DFT results

clean amorphous HfO2 surface, reaction Hf(acac)2* + Hacac(g) → Hf(acac)3* + H* (on O) at a top Hf atom (originally bonded to 5 O), simulation cell with a 1.19 nm² cross-section parallel to the surface | r2SCAN+rVV10 (remark: not checked against measurements; a state may be metastable; crowded by its periodic images; one patch of a glass that a learned potential made) | energy change on ligand uptake: -1.24 eV
surface-fluorinated α-Al2O3(0001), 10.2 F nm⁻², reaction AlBr2* + F* + HBr(g) → AlBr3* + HF(g) at a top Al atom (originally bonded to 3 F and 3 O), on a reconstructed surface, cell area 1.37 nm² | RPBE//r2SCAN+rVV10 (remark: not checked against measurements; a state may be metastable; the starting site has a lower form; the surface has many rebuilt forms, and lower ones may exist) | energy change on ligand uptake: 0.54 eV